Simulation summary

Within r²SCAN on r²SCAN+rVV10 geometries, an O atom (bonded to C and Al, and to Hf of the surface) of intact adsorbed AlMe2(OiPr) on F-terminated m-HfO2(-111) (18.3 F nm⁻²) (adsorbed at an areal density of 0.76/nm²) (remark: the surface is metastable, as it has a lower form; a bond of the surface opens) is found to have a Bader charge of O (ground state) of -1.29 e, a Bader charge of O (with the core hole, counting its charge) of -0.77 e and an adsorbate's gain of Bader electrons with the core hole (which overstates the charge transfer) of 0.21.